Computed values

## monoclinic Ge7C (Pm), Ga dopant on a Ge site (GaGe) (site 3 of 7), 1 of 28 replaced
DFT (LDA) results
electronic DOS in a window of about ±0.4 eV centered on the Fermi energy: 0.124 states/eV per atom

## CuCrS2 (R3m), neutral Cr-on-Cu antisite, 28-atom cell, from the pure elements
DFT-r2SCAN results
remark: doubtful: it includes the strain energy of another functional's geometry
formation enthalpy: 0.76 eV

## rhombohedral Ca3RuO6 (R-3), neutral Cu interstitial (Cu_i), 40-atom supercell
DFT-PBEsol results
calculated HOMO-LUMO energy gap ΔEHL: 0.000 eV

## tetragonal Cs3MnI5 (I4/mcm), neutral native I interstitial (I_i), pure-element reservoirs, 36-atom supercell
r2SCAN+rVV10 results
remark: doubtful: it includes the strain energy of another functional's geometry
formation enthalpy: 0.20 eV

## monoclinic V3Co7 (C2/m), (1 0 0) slab, 6.2 Å thick
r2SCAN+rVV10 results
remark: doubtful
net magnetization: 0.30 μ_B/atom

## hexagonal Mg3RuPd2Sn3 (P-62m)
DFT-r2SCAN results
remark: doubtful
electronic DOS in a window of about ±0.2 eV centered on the Fermi energy: 0.451 states/eV per atom

## monoclinic TiPd2Au4 (C2/m)
DFT-HSE06 results
remark: doubtful: it includes the strain energy of another functional's geometry
E_f: -0.36 eV/atom

## monoclinic Ga2Si2O7 (P21/c)
SevenNet-l3i5 (machine-learned potential) results
E_f: -2.32 eV/atom

## monoclinic Cr5S8 (C2/m)
DFT-HSE06 results
remark: not the ground state
electronic DOS in a window of about ±0.4 eV centered on the Fermi energy: 0.122 states/eV per atom
spin polarization near the Fermi level: 87.05 %
max. atomic spin moment ms: 3.017 μB

## cubic TaW2Mo (F-43m)
PET-OMat-S (machine-learned potential) results
longitudinal wave speed cL in a polycrystal: 4.963 km s⁻¹
vt (polycrystal): 2.547 km s⁻¹
ΘD (elastic): 333.9 K

## orthorhombic Zr5In3 (Fmmm), (1 1 0) slab, 5.1 Å thick
HSE12 results
workfunction: 4.13 eV

## Ga4N3P, slab model of the (11-20) surface, thickness t ≈ 8 Å (ordered-cell indices), Sb substitution at the outermost P sites
BEEF-vdW results
electron affinity: 4.41 eV

## tetragonal Ni4BC (I422)
PBEsol+DMFT results
highest long-lived on-site d-electron moment in the paramagnetic (PM) phase: 0.055 μB
largest equal-time local magnetic moment of any d shell: 1.043 μB
quasiparticle mass enhancement factor m*/mb: 1.331

## monoclinic Ir2Co (C2/m), (1 0 0) slab, 14.0 Å thick
DFT-HSE06 results
remark: doubtful: it includes the strain energy of another functional's geometry
surface energy per unit area: 2.82 J/m^2

## trigonal Ba3Rh2BiO9 (P-3m1)
mTASK results
max. atomic spin moment ms: 0.966 μB

## orthorhombic Ca2SnS4 (Pbam), neutral H interstitial (H_i), pure-element reservoirs, 28-atom supercell
DFT-r2SCAN results
formation enthalpy: 0.82 eV

## monoclinic CsRb2LaF6 (C2/m)
PET-MAD-S 1.6 (machine-learned potential) results
E_f: -3.51 eV/atom

## hexagonal SrIn5 (P6/mmm)
r2SCAN+SOC results
electronic DOS in a window of about ±0.2 eV centered on the Fermi energy: 0.466 states/eV per atom

## hexagonal ordered Hf0.5Zr0.5Sb0.5As0.5 (P-6m2)
r2SCAN+rVV10 results
electronic DOS in a window of about ±0.4 eV centered on the Fermi energy: 0.296 states/eV per atom

## triclinic Ba2Ru7O18 (P-1)
SOGGA results
electronic DOS in a window of about ±0.4 eV centered on the Fermi energy: 0.673 states/eV per atom
spin polarization near the Fermi level: -3.00 %
max. atomic spin moment ms: 0.748 μB

## monoclinic Bi2InS4Cl (C2/m), Si dopant on a Bi site (SiBi), 1 of 6 replaced
DFT-PBEsol results
remark: doubtful: it relaxed to a cell whose proportions differ from the given one's by over 8%
net μ_spin per cell: 1 μB
max. atomic spin moment ms: 0.259 μB

## monoclinic ordered In0.75Ga0.25Se (Cm), isolated sheet, 2-layer stack
r2SCAN+D3(BJ) results
average nearest-neighbor distance: 2.570 angstrom
thickness between the outermost atoms: 13.69 angstrom
avg. interlayer spacing: 8.387 angstrom

## Zr2TiNbN4 (P-6m2), (11-20) surface, 7.6 Å film
DFT-PBEsol results
workfunction: 3.80 eV

## CuAu5Sn4, (110) film, about 12 Å thick
DFT-PBEsol results
lattice constant a: 5.771 angstrom
lattice parameter b: 11.84 angstrom
average nearest-neighbor distance: 2.681 angstrom
thickness between the outermost atoms: 10.14 angstrom